Simulation summary

At the transition-state theory on optB88-vdW//r2SCAN+rVV10 level, the reaction Mo(CO)6 → Mo(CO)5* + CO* at a full inhibitor layer of 1-hexyne (bound by BuCCH → C6H9* + ½ H2; 5.6 per nm²), less one molecule per cell, on bare TiN(100) (1.78 nm² cell, gas at 10 Pa) (remark: not checked against measurements; from a constrained structure, not a true saddle; the product can fall back, so it assumes a further step that takes 1 s; with estimated vibrations) shows a log10 of net reaction events per site per second at 150 °C, disregarding competing reactions of -15.8, a log10 of net reaction events per site per second at 250 °C, disregarding competing reactions of -15.8 and a log10 of net reaction events per site per second at 350 °C, disregarding competing reactions of -15.8.
At the transition-state theory on rev-vdW-DF2//r2SCAN+rVV10 level, the reaction [C2H3O2]* + Hf(NMe2)4 → NMe2* + [C2H3O2]Hf(NMe2)3* (Hf(NMe2)4 = tetrakis(dimethylamido)hafnium) at a full inhibitor layer of acetic acid (bound by AcOH → C2H3O2* + ½ H2; 7.2 per nm²) on bare Pt(111) slab (lateral cell area 1.67 nm², under 10 Pa of gas) (remark: not checked against measurements; a structure isn't fully relaxed; from a constrained structure, not a true saddle; the final products' energy is unknown; with estimated vibrations) shows a log10 of net reaction events per site per second at 150 °C, disregarding competing reactions of -43.8, a log10 of net reaction events per site per second at 250 °C, disregarding competing reactions of -36.6 and a log10 of net reaction events per site per second at 350 °C, disregarding competing reactions of -31.7.
According to rev-vdW-DF2//r2SCAN+rVV10, RuO4 adsorbed on a full inhibitor layer of octylphosphonic acid (bound by OctPO3H2 → PC8H18O3* + ½ H2; 5.4 per nm²) on bare Cu(111) slab (in-plane cell area 1.48 nm²) (remark: not checked against measurements) has an adsorption energy for molecular (undissociated) adsorption, negative if favorable of -0.32 eV.
According to transition-state theory on ωB97M-V//r2SCAN+rVV10, the reaction SiMe3(NEt2) → SiMe3* + NEt2* (with one of the surface's OH pulled off it and onto the Si, so that the unit has no bond to the surface; SiMe3(NEt2) = (diethylamino)trimethylsilane) on amorphous HfO$_2$ with 6.7 OH/nm² (lateral cell area 1.19 nm², under 10 Pa of gas) (remark: r2SCAN+rVV10 missed its lab check on sticking probabilities; a product has no bond to the surface, and might desorb; one patch of a glass that a learned potential made; the product can fall back, so it assumes a further step that takes 1 s; with estimated vibrations) has a log10 of net reaction events per site per second at 150 °C, disregarding competing reactions of -11.8, a log10 of net reaction events per site per second at 250 °C, disregarding competing reactions of -12.8, a log10 of net reaction events per site per second at 350 °C, disregarding competing reactions of -13.5 and a log10 of net reaction events per site per second at 450 °C, disregarding competing reactions of -14.0.